First-principles data

Q: What does PBEsol on HSE06 geometries give for the aluminum–hydrogen complex (Al_Si–Hᵢ) in 4H-silicon carbide (P6₃mc, hexagonal) (4H polytype, charge -1, spin 1/2, on the quasi-cubic site of Si, about Cs symmetry, nucleus: Si with 4 C at 1.89 to 1.91 Å and 1 H at 2.02 Å, 2.02 Å from the atom with the most spin) (remark: this charge is never the stable one)?
A: The net spin on the atom (in its Voronoi cell) is 0.019 electrons.

Task: estimate the DFT-LDA result for polar orthorhombic (Pca21) HfO₂ with La on 6.25% of the cation sites and Nb on 6.25% of the cation sites (ε_biax = +2%, (001) film, one Hf₂₈La₂Nb₂O₆₄ SQS, monodomain, axes: 1 long, 3 along P (P = 0 in fluorite)) (remark: not checked against measurements).
Answer: piezoelectric constant e33 -2.24 C/m², piezoelectric constant e31 -2.70 C/m², piezoelectric constant e32 -1.76 C/m², piezoelectric constant e15 -0.50 C/m² and piezoelectric constant e24 0.55 C/m²

Q: What does HSE06 hybrid DFT give for a substitutional chromium impurity at the hafnium site in triclinic HZO (P-1, triclinic) (ordered phase of the alloy) (remark: this method missed its lab check)?
A: The highest stable charge is 2 e and the lowest stable charge is -2 e.

Task: estimate the r2SCAN meta-GGA result for the indium–vacancy complex (In_Hf–V_O) in m-hafnia (O site with Hf coordination number 3 and average bond distance 2.08 Å, supercell moment 1 μB for charge 0, 0 μB for charge -1) (remark: one charge is never the lowest (negative U); one vibration describes it poorly; the host also self-traps holes; such barriers missed their lab check, and real ones can be far lower).
Answer: classical capture barrier from the configuration-coordinate curves (hole capture at charge -1) 0.43 eV and Marcus capture barrier (hole capture at charge -1) 0.24 eV

Q: What does PBE0-D3(BJ)//ωB97X-D3(BJ) give for the dissociation of an isolated TiI₄ molecule into TiI₃ and I⁻ upon capture of a free electron (remark: not checked against measurements)?
A: The thermochemical threshold energy at 0 K is -0.53 eV.

Task: estimate the r2SCAN meta-GGA result for an O atom (neighbours Zn at 1.90 Å (which has 4 O), Zn at 1.92 Å (4 O), Zn at 2.01 Å (4 O), In at 2.36 Å (6 O); H at 2.27 Å; 2.27 Å from the defect) at interstitial H (charge -1; as H on metal; nearest metals Zn at 1.6 Å, Zn at 1.7 Å, In at 2.7 Å, Zn at 2.7 Å and In at 2.8 Å) in amorphous ternary oxide containing indium and zinc in a mole ratio of 1 to 3 (remark: not checked against measurements; a learned potential made the glass; usually not the lowest form at this charge; without the cell's charged background, about 0.2 eV higher per unit of positive charge; with the core hole its sign may differ).
Answer: initial-state O 1s binding-energy shift (relative to its element's mean in the defect-free film) -0.24 eV and initial-state O 1s binding-energy shift (relative to the same atom without the defect) -0.39 eV

Task: estimate the unimolecular rate theory on CCSD(T)//PBE0-D3(BJ) result for gaseous Al(CH3CH(CH3)O)Cl2 (10 Pa in N₂ carrier gas at 100 Pa) (remark: the same calculation in ωB97M-V missed its lab check on main-group rates).
Answer: log10 of the total one-step unimolecular decomposition rate in s⁻¹ (100 °C) -6.2, log10 of the total one-step unimolecular decomposition rate in s⁻¹ (200 °C) -1.3, log10 of the total one-step unimolecular decomposition rate in s⁻¹ (300 °C) 1.3, log10 of the total one-step unimolecular decomposition rate in s⁻¹ (400 °C) 3.1 and temperature at which the total one-step unimolecular decomposition rate reaches 0.01 s⁻¹ 180 °C

Q: What does DD-r²SCAN give for the oxygen–vacancy complex (O_F–V_Ca) in fluorite calcium fluoride (minimum-energy configuration at every charge state) (remark: the supercell may bias an open shell's anisotropy; not checked against measurements)?
A: The lowest principal value of the elastic dipole (positive if it expands the crystal) (charge -2, Fermi level at the valence band top) is 11.3 eV, the middle principal value of the elastic dipole (positive if it expands the crystal) (charge -2, Fermi level at the valence band top) is 11.6 eV and the highest principal value of the elastic dipole (positive if it expands the crystal) (charge -2, Fermi level at the valence band top) is 11.6 eV.